According to PET-OMat-S (machine-learned potential), LaYCo (Immm) (at 8 GPa) has a lowest optical phonon at the zone centre (negative if imaginary) of 39.27 cm⁻¹.

At the r2SCAN level, Ge8S3SeTe4 (R-3m) (remark: doubtful: the gap is so narrow that the bands may be inverted) shows an electron effective mass of 0.04 electron masses.

According to PET-OMAD-S (machine-learned potential), Li<sub>2</sub>GeSSe<sub>2</sub> (Cmc2<sub>1</sub>) has a volume of 22.2 Å³ per atom.

At the LDA level, Hg2SnGeAs2P2 (C2) shows a formation energy of 0.01 eV per atom.

According to SCAN, Ge<sub>3</sub>Al<sub>5</sub> (Cmmm) (remark: doubtful) has a density of states within about 0.2 eV of the Fermi level of 0.413 states/eV per atom.

According to r2SCAN+D3(BJ), Mg3AlGaSe6 (R3m) (+1.5% uniaxial strain along [1-100]) has an energy relative to the unstrained cell of 0.880 meV/atom and a uniaxial stress, positive in tension of 0.778 GPa.

According to EAM (force field), Zr<sub>4</sub>AuCu (I422) has a volume of 20.6 Å³ per atom.

At the HSE06 level, SrPbMgO<sub>2</sub>ICl (Cm) shows a density of 5.126 g/cm³, a mean distance to the nearest neighbour of 2.347 Å, a lattice constant a of 12.05 Å, a lattice constant b of 3.989 Å, a lattice constant c of 7.981 Å and a β of the conventional cell of 119.9 °.

According to HSE06, Nb2Mo4IrAl (Pm) (remark: doubtful: it includes the strain energy of another functional's geometry) has a formation energy of -0.23 eV per atom.

According to HSE06+BSE, Ba<sub>2</sub>P<sub>2</sub>O<sub>7</sub> (C2/m) has a binding energy of the lowest direct exciton of 1.019 eV and a refractive index at 589 nm with excitons of 1.730.

At the PBEsol level, TlAgNa2Br6 (R3) shows a bulk modulus of 26 GPa.

At the HISS level, ZrCuGa<sub>2</sub> (P4/mmm) (at 1.5 GPa) shows a density of states within about 0.2 eV of the Fermi level of 0.234 states/eV per atom and a mean Fermi velocity of 8.679 10⁵ m/s.

At the vdW-DF2 level, SnBi2Se2Te2 (R3m) shows a formation energy of -0.30 eV per atom.

At the r2SCAN level, IrPdCuAl (F-43m) (-1% uniaxial strain along [110]) shows a density of states within about 0.2 eV of the Fermi level of 0.353 states/eV per atom, a mean Fermi velocity of 5.770 10⁵ m/s, an energy relative to the unstrained cell of 0.875 meV/atom and a uniaxial stress, positive in tension of -2.137 GPa.

At the TM level, fluorite-type PtSn<sub>2</sub> (remark: doubtful) shows a density of states within about 0.4 eV of the Fermi level of 0.423 states/eV per atom.

According to LDA, ZnGeS2 (P3m1) has an electron effective mass of 0.31 electron masses.

According to r2SCAN, Ruddlesden-Popper Ba2SnO4 (I4/mmm) (-0.8% biaxial strain in the (001) plane) has an energy relative to the unstrained cell of 1.368 meV/atom and a mean in-plane stress, positive in tension of -1.696 GPa.

At the PBEsol level, Rb2Ga2SiGe (P-6m2) (+3% biaxial strain in the (0001) plane) (remark: without LO-TO splitting) shows a highest zone-center phonon of 301 cm⁻¹.

At the PBEsol level, CaTeF<sub>6</sub> (C2/m) shows a mean electronic relative permittivity of 2.225 and a long-wavelength refractive index (mean over directions) of 1.492.

According to SOGGA, MoNiGe (Imma) has a formation energy of -0.26 eV per atom.

At the MS0 level, ordered Sn<sub>0.25</sub>Si<sub>0.25</sub>Ge<sub>0.5</sub> (Pmm2) (at 4.5 GPa) shows a volume of 23.4 Å³ per atom.

At the r2SCAN level, V2Ru2Pt3Au (Fmmm) (remark: doubtful) shows a formation energy of -0.29 eV per atom.

At the r2SCAN level, CdHg<sub>5</sub>Se<sub>3</sub>Te<sub>3</sub> (P3m1) (remark: without LO-TO splitting) shows a highest zone-center phonon of 168 cm⁻¹.

At the r2SCAN level, Sc<sub>2</sub>HfN<sub>2</sub> (Immm) shows a calculated band gap of 0.00 eV.

At the LDA level, Y<sub>4</sub>Te<sub>3</sub>S<sub>4</sub> (C2/m) shows an electron effective mass of 0.35 electron masses.

According to MACE-MPA-0 (machine-learned potential), MgAu3B (Pm-3m) has a bulk modulus of 106 GPa.

According to PBEsol, ScAu5 (F-43m) has a density of states within about 0.2 eV of the Fermi level of 0.559 states/eV per atom, a shear modulus (Hill average) of 39.16 GPa, a Young's modulus (Hill average) of 108.1 GPa, an elastic constant C11 of 189.2 GPa, an elastic constant C12 of 130.6 GPa and an elastic constant C44 of 47.56 GPa.

At the HSE06 level, Li<sub>2</sub>BiIO<sub>6</sub> (Fm-3m) (remark: doubtful: two programs disagree under PBEsol) shows a calculated smallest direct gap of 3.704 eV.

At the PBEsol level, In<sub>3</sub>Ga<sub>3</sub>As<sub>2</sub>P<sub>4</sub> (Pmm2) shows a formation energy of -0.26 eV per atom.

At the LDA level, CaYPt<sub>2</sub> (P4/mmm) (-1.5% uniaxial strain along [001]) shows a density of states within about 0.2 eV of the Fermi level of 0.396 states/eV per atom, a mean Fermi velocity of 7.464 10⁵ m/s, an energy relative to the unstrained cell of 1.224 meV/atom and a uniaxial stress, positive in tension of -1.229 GPa.

According to r2SCAN, Y2Cu2Sn (Cmmm) has a lowest optical phonon at the zone centre (negative if imaginary) of 85.92 cm⁻¹.

At the HSE06 level, Ta<sub>3</sub>In (Pm-3n) (at 6 GPa) shows a volume of 18.0 Å³ per atom.